YPt2Pd (Cmmm) by r²SCAN => unit-cell edge length a 5.750 Å, b lattice parameter 5.751 Å, c lattice constant 4.158 Å, density 14.14 g/cm3, average distance from each atom to its closest neighbor 2.875 Å, mean separation ⟨d⟩ between yttrium and its 12 closest neighbors 2.897 Å
CuInSSe (I212121), -2.25% uniaxial strain along [001] by vdW-DF3-opt2 => lowest zone-center optical phonon frequency (negative if imaginary) 55.47 cm⁻¹
Al2NiLa (Cmcm, orthorhombic) by r²SCAN => e-ph coupling constant 0.335, conduction-electron mean free path at 300 K 6.765 nm
AuSr2LiO4 (P4/mmm, tetragonal) by r²SCAN (remark: without LO-TO splitting) => highest phonon wavenumber at q = 0 (without LO–TO splitting) 629 cm⁻¹